Computed values

Task: estimate the hybrid DFT (HSE06) result for a neutral S-on-Sn antisite in PbSn4S5 [I4] (30-atom cell) (remark: doubtful: the cells may differ in a second way, such as a distortion that only some of them made, so their differences needn't come from the stated change).
Answer: calculated maximum bandgap in the neighbourhood of the Fermi energy 0.637 eV and calculated E_LUMO − E_HOMO 0.637 eV

Q: What does HISS give for LiYS2 [No. 141]?
A: The calculated maximum bandgap in the neighbourhood of the Fermi energy is 3.427 eV and the calculated E_LUMO − E_HOMO is 3.427 eV.

Q: What does HSEsol give for a neutral In monovacancy (site 3 of 4) in ordered In2S1.5Se1.5 [No. 8] (30-atom simulation cell)?
A: The calculated maximum bandgap in the neighbourhood of the Fermi energy is 1.272 eV, the calculated E_LUMO − E_HOMO is 1.272 eV, the total magnetic moment per cell is 1 μB and the largest local spin magnetic moment μ_spin is 0.305 μB.

Q: What does DFT (r2SCAN) give for N substituting for O (site 2 of 4) in ordered Sr0.5Ca0.5UO4 [No. 10] (1-in-16 replacement)?
A: The calculated maximum bandgap in the neighbourhood of the Fermi energy is 1.080 eV and the calculated E_LUMO − E_HOMO is 0.742 eV.